Y2GeI2 in R-3m by rev-vdW-DF2 → total magnetic moment per atom 0.00 μB/atom
SiO2 in Imma by HSE06 hybrid DFT → total magnetic moment per atom 0.00 μB/atom
bismuthinite (Bi2S3) by DFT (PBE) → total magnetic moment per atom 0.00 μB/atom
KAg3S2 in Fd-3m by r2SCAN+rVV10 → total magnetic moment per atom 0.00 μB/atom
ordered Ba0.2Sr0.8O in R-3m by HSEsol → total magnetic moment per atom 0.00 μB/atom
AlSn2PO6 in P-31c by r2SCAN+rVV10 → total magnetic moment per atom 0.00 μB/atom
FeAl2O4 in Fd-3m by DFT (PBE) → total magnetic moment per atom 0.00 μB/atom
AcSCl in F-43m by r2SCAN meta-GGA → total magnetic moment per atom 0.00 μB/atom